Computed values

We ran r2SCAN+rVV10 on rhombohedral ordered RbBr0.5Cl2.5 (No. 166) and found that its max. AOFM for longitudinal acoustic waves is 68.53 10⁻¹⁵ s³/kg, its Brillouin figure (n⁷p²/ρv)_max is 1039.8 10⁻⁹ m² s/kg, its dn_avg/dP is 41.25 10⁻³ per GPa and its stress-optical constant C_max is 51.3 per TPa. When monoclinic ordered Cs2Te1.5S1.5 (No. 4) is calculated with r2SCAN+rVV10, the max. AOFM for longitudinal acoustic waves is 610.58 10⁻¹⁵ s³/kg, the Brillouin figure (n⁷p²/ρv)_max is 9620.5 10⁻⁹ m² s/kg, the dn_avg/dP is 129.94 10⁻³ per GPa and the stress-optical constant C_max is 132.7 per TPa. When Cs3Rb5(SH)4I4 (R3m) is calculated with r2SCAN+rVV10, the max. AOFM for longitudinal acoustic waves is 56.30 10⁻¹⁵ s³/kg, the Brillouin figure (n⁷p²/ρv)_max is 323.2 10⁻⁹ m² s/kg and the dn_avg/dP is 44.95 10⁻³ per GPa. We ran r2SCAN+rVV10 on wurtzite magnesium telluride and found that its max. AOFM for longitudinal acoustic waves is 1.70 10⁻¹⁵ s³/kg, its Brillouin figure (n⁷p²/ρv)_max is 56.6 10⁻⁹ m² s/kg, its dn_avg/dP is 3.81 10⁻³ per GPa and its stress-optical constant C_max is 16.17 per TPa. We ran r2SCAN+rVV10 on trigonal TlNbO2F2 (No. 157) and found that its max. AOFM for longitudinal acoustic waves is 82.13 10⁻¹⁵ s³/kg, its Brillouin figure (n⁷p²/ρv)_max is 715.1 10⁻⁹ m² s/kg, its dn_avg/dP is 23.17 10⁻³ per GPa and its stress-optical constant C_max is 22 per TPa. We ran r2SCAN+rVV10 on In4AsP3 (P-43m) and found that its max. AOFM for longitudinal acoustic waves is 64.50 10⁻¹⁵ s³/kg, its Brillouin figure (n⁷p²/ρv)_max is 1642.8 10⁻⁹ m² s/kg, its dn_avg/dP is -27.89 10⁻³ per GPa and its stress-optical constant C_max is 22.69 per TPa. When cuprite (dicopper oxide) is calculated with r2SCAN+rVV10, the max. AOFM for longitudinal acoustic waves is 32.32 10⁻¹⁵ s³/kg, the Brillouin figure (n⁷p²/ρv)_max is 1351 10⁻⁹ m² s/kg, the dn_avg/dP is 11.74 10⁻³ per GPa and the stress-optical constant C_max is 127.09 per TPa. We ran r2SCAN+rVV10 on tetragonal Tl5IBr8 (No. 82) and found that its max. AOFM for longitudinal acoustic waves is 1163.42 10⁻¹⁵ s³/kg, its Brillouin figure (n⁷p²/ρv)_max is 4472 10⁻⁹ m² s/kg, its dn_avg/dP is 153.31 10⁻³ per GPa and its stress-optical constant C_max is 150.89 per TPa. When zircon-type holmium vanadate is calculated with r2SCAN+rVV10, the max. AOFM for longitudinal acoustic waves is 2.44 10⁻¹⁵ s³/kg, the Brillouin figure (n⁷p²/ρv)_max is 149 10⁻⁹ m² s/kg, the dn_avg/dP is 2.63 10⁻³ per GPa and the stress-optical constant C_max is 14.49 per TPa. When orthorhombic RbCuTeS3 (No. 31) is calculated with r2SCAN+rVV10, the max. AOFM for longitudinal acoustic waves is 89.40 10⁻¹⁵ s³/kg, the Brillouin figure (n⁷p²/ρv)_max is 2091 10⁻⁹ m² s/kg, the dn_avg/dP is 48.65 10⁻³ per GPa and the stress-optical constant C_max is 43.4 per TPa. When triclinic bismuth orthotantalate is calculated with r2SCAN+rVV10, the max. AOFM for longitudinal acoustic waves is 26.60 10⁻¹⁵ s³/kg, the Brillouin figure (n⁷p²/ρv)_max is 563.9 10⁻⁹ m² s/kg, the dn_avg/dP is 7.10 10⁻³ per GPa and the stress-optical constant C_max is 19 per TPa. When CsGaTe2 (I4/mcm) is calculated with r2SCAN+rVV10, the max. AOFM for longitudinal acoustic waves is 157.00 10⁻¹⁵ s³/kg, the Brillouin figure (n⁷p²/ρv)_max is 1713 10⁻⁹ m² s/kg, the dn_avg/dP is 58.51 10⁻³ per GPa and the stress-optical constant C_max is 79.05 per TPa. We ran r2SCAN+rVV10 on rhombohedral zinc carbodiimide (No. 166) and found that its max. AOFM for longitudinal acoustic waves is 1.71 10⁻¹⁵ s³/kg, its Brillouin figure (n⁷p²/ρv)_max is 431 10⁻⁹ m² s/kg, its dn_avg/dP is 3.22 10⁻³ per GPa and its stress-optical constant C_max is 72.4 per TPa. When tetragonal Nd2LuGa5O12 (No. 122) is calculated with DFT-r2SCAN, the max. AOFM for longitudinal acoustic waves is 0.40 10⁻¹⁵ s³/kg, the Brillouin figure (n⁷p²/ρv)_max is 1.9 10⁻⁹ m² s/kg, the dn_avg/dP is -0.75 10⁻³ per GPa and the stress-optical constant C_max is 3.12 per TPa. We ran r2SCAN+rVV10 on tetragonal indium(II) oxide (No. 139) and found that its max. AOFM for longitudinal acoustic waves is 83.18 10⁻¹⁵ s³/kg, its Brillouin figure (n⁷p²/ρv)_max is 3276 10⁻⁹ m² s/kg, its dn_avg/dP is -13.78 10⁻³ per GPa and its stress-optical constant C_max is 24.4 per TPa. We ran r2SCAN+rVV10 on orthorhombic LiMg2AlO4 (No. 65) and found that its max. AOFM for longitudinal acoustic waves is 0.36 10⁻¹⁵ s³/kg, its Brillouin figure (n⁷p²/ρv)_max is 0.7 10⁻⁹ m² s/kg, its dn_avg/dP is -0.92 10⁻³ per GPa and its stress-optical constant C_max is 2.73 per TPa.